Simulation summary

According to r2SCAN+U, FO5V3 (P-1, no. 2) has a μ_0M_s of 0.51 T.